Calculated properties

With rev-vdW-DF2, we obtain for the reaction N2H4* → 2 NH2* on Rh(111) precovered with 2.5 Me-amd per nm² (1.57 nm² cell, Me-amd: N,N'-dimethylacetamidinate) (remark: this method missed its lab check on clean surfaces' barriers; the clean surface's cell may differ in width) an energy of the transition state less that on the clean surface, both relative to the gas of 0.44 eV.
Calculations on the reaction Ru(hfac)2(CO)2* → Ru(hfac)(CO)2* + hfac* on Ru(0001) precovered with 15.7 Zn per nm² (1.59 nm² cell, hfac: hexafluoroacetylacetonate) with optB88-vdW//rev-vdW-DF2 (remark: the same calculation in rev-vdW-DF2 missed its lab check on clean surfaces' barriers; the clean surface was searched harder than the layer; DFT didn't follow the whole path; it binds differently on the clean surface; the clean surface's value is doubtful) yield an energy of the transition state less that on the clean surface, both relative to the gas of 2.62 eV.